DFT results

Crystal, Symmetry, Theory, Result
Bi4AuTe7, P-3m1, r2SCAN+rVV10, "ε″ (interband, 0.5 eV) 20; ε″ (interband, 0.75 eV) 25; ε″ (interband, 1 eV) 17; ε″ (interband, 1.25 eV) 19; ε″ (interband, 1.5 eV) 28; ε″ (interband, 2 eV) 49"
NbFeGa, Imma, DFT (r2SCAN), "ε″ (interband, 3 eV) 17; ε″ (interband, 5 eV) 9.5"
SrAu2Ga3, C2/m, DFT (r2SCAN), "ε″ (interband, 3 eV) 9.3; ε″ (interband, 5 eV) 4.7"
TaNbVRu, P4mm, DFT (r2SCAN), "ε″ (interband, 3 eV) 22; ε″ (interband, 5 eV) 17"
La4AuGeO, Cmcm, DFT (r2SCAN), "ε″ (interband, 0.5 eV) 49; ε″ (interband, 0.75 eV) 37; ε″ (interband, 1 eV) 25; ε″ (interband, 1.25 eV) 25; ε″ (interband, 1.5 eV) 23; ε″ (interband, 2 eV) 12"
LaRh3Ge2, P6/mmm, DFT (r2SCAN), "ε″ (interband, 0.5 eV) 38; ε″ (interband, 0.75 eV) 42; ε″ (interband, 1 eV) 32; ε″ (interband, 1.25 eV) 24; ε″ (interband, 1.5 eV) 19; ε″ (interband, 2 eV) 22"
AgSF, P-1, DFT (r2SCAN), "ε″ (interband, 3 eV) 2.2; ε″ (interband, 5 eV) 2.3"
Rh2NbGa, I4/mmm, DFT (r2SCAN), "ε″ (interband, 3 eV) 26; ε″ (interband, 5 eV) 12"
Ti3Al5, Pmmm, DFT (r2SCAN), "ε″ (interband, 3 eV) 14; ε″ (interband, 5 eV) 13"
SrCa2Ge6, P6/mmm, DFT (r2SCAN), "ε″ (interband, 3 eV) 8.0; ε″ (interband, 5 eV) 7.1"
AuCu3-type LaBi3, -, r2SCAN+rVV10, "ε″ (interband, 3 eV) 14; ε″ (interband, 5 eV) 5.9"
VPd4Pt4, I4/mmm, DFT (r2SCAN), "ε″ (interband, 0.5 eV) 107; ε″ (interband, 0.75 eV) 86; ε″ (interband, 1 eV) 96; ε″ (interband, 1.25 eV) 73; ε″ (interband, 1.5 eV) 56; ε″ (interband, 2 eV) 30"
Pd5CuAg2, I4/mmm, DFT (r2SCAN), "ε″ (interband, 0.5 eV) 51; ε″ (interband, 0.75 eV) 43; ε″ (interband, 1 eV) 32; ε″ (interband, 1.25 eV) 25; ε″ (interband, 1.5 eV) 19; ε″ (interband, 2 eV) 14"
LaMgPt2Ge2, P-3m1, DFT (r2SCAN), "ε″ (interband, 0.5 eV) 27; ε″ (interband, 0.75 eV) 31; ε″ (interband, 1 eV) 22; ε″ (interband, 1.25 eV) 16; ε″ (interband, 1.5 eV) 13; ε″ (interband, 2 eV) 9.7"
Sc4BBr5, C2/m, DFT (r2SCAN), "ε″ (interband, 0.5 eV) 5.1; ε″ (interband, 0.75 eV) 0.40; ε″ (interband, 1 eV) 0.60; ε″ (interband, 1.25 eV) 0.77; ε″ (interband, 1.5 eV) 3.0; ε″ (interband, 2 eV) 5.6"
Rb2Cu2AuBr6, C2/m, r2SCAN+rVV10, "ε″ (interband, 3 eV) 1.5; ε″ (interband, 5 eV) 1.8"
BaPd4BiP2, P4/mmm, DFT (r2SCAN), "ε″ (interband, 3 eV) 8.3; ε″ (interband, 5 eV) 6.2"
LaNb2Ir2, I4/mmm, DFT (r2SCAN), "ε″ (interband, 3 eV) 13; ε″ (interband, 5 eV) 14"
cementite-type Ni3C, -, DFT (r2SCAN), "ε″ (interband, 0.5 eV) 92; ε″ (interband, 0.75 eV) 68; ε″ (interband, 1 eV) 47; ε″ (interband, 1.25 eV) 36; ε″ (interband, 1.5 eV) 31; ε″ (interband, 2 eV) 17"
Mg4PdAu5, C2/m, DFT (r2SCAN), "ε″ (interband, 0.5 eV) 114; ε″ (interband, 0.75 eV) 60; ε″ (interband, 1 eV) 40; ε″ (interband, 1.25 eV) 24; ε″ (interband, 1.5 eV) 19; ε″ (interband, 2 eV) 11"
WPd2Cu, P4/mmm, DFT (r2SCAN), "ε″ (interband, 0.5 eV) 68; ε″ (interband, 0.75 eV) 54; ε″ (interband, 1 eV) 41; ε″ (interband, 1.25 eV) 32; ε″ (interband, 1.5 eV) 30; ε″ (interband, 2 eV) 27"
Zr3NbZn2, P4/mmm, DFT (r2SCAN), "ε″ (interband, 3 eV) 17; ε″ (interband, 5 eV) 9.7"
Ba2Zr6O13, C2/m, DFT (r2SCAN), "ε″ (interband, 0.5 eV) 2.7; ε″ (interband, 0.75 eV) 2.4; ε″ (interband, 1 eV) 1.5; ε″ (interband, 1.25 eV) 1.2; ε″ (interband, 1.5 eV) 0.99; ε″ (interband, 2 eV) 0.55"
PdAl4Si, R-3m, DFT (r2SCAN), "ε″ (interband, 0.5 eV) 78; ε″ (interband, 0.75 eV) 40; ε″ (interband, 1 eV) 20; ε″ (interband, 1.25 eV) 18; ε″ (interband, 1.5 eV) 13; ε″ (interband, 2 eV) 14"
Zr2NbPt, Ama2, DFT (r2SCAN), "ε″ (interband, 3 eV) 13; ε″ (interband, 5 eV) 11"
CaLa4As5, Immm, r2SCAN+rVV10, "ε″ (interband, 3 eV) 5.9; ε″ (interband, 5 eV) 7.2"
VFe2Ru, F-43m, DFT (r2SCAN), "ε″ (interband, 3 eV) 36; ε″ (interband, 5 eV) 8.9"
Sc5Hf3N8, R-3m, DFT (r2SCAN), "ε″ (interband, 3 eV) 1.9; ε″ (interband, 5 eV) 5.4"
CuAl2S4, I-42m, DFT (r2SCAN), "ε″ (interband, 0.5 eV) 9.1; ε″ (interband, 0.75 eV) 4.9; ε″ (interband, 1 eV) 0.91; ε″ (interband, 1.25 eV) 2.7; ε″ (interband, 1.5 eV) 3.4; ε″ (interband, 2 eV) 1.1"
PdPt2Ag, P4/mmm, DFT (r2SCAN), "ε″ (interband, 0.5 eV) 98; ε″ (interband, 0.75 eV) 65; ε″ (interband, 1 eV) 38; ε″ (interband, 1.25 eV) 32; ε″ (interband, 1.5 eV) 26; ε″ (interband, 2 eV) 17"
Ac3Pt4Si2, C2/m, DFT (r2SCAN), "ε″ (interband, 3 eV) 7.7; ε″ (interband, 5 eV) 7.0"
SrAg5Se4, Immm, DFT (r2SCAN), "ε″ (interband, 0.5 eV) 18; ε″ (interband, 0.75 eV) 6.5; ε″ (interband, 1 eV) 4.4; ε″ (interband, 1.25 eV) 2.8; ε″ (interband, 1.5 eV) 2.7; ε″ (interband, 2 eV) 2.0"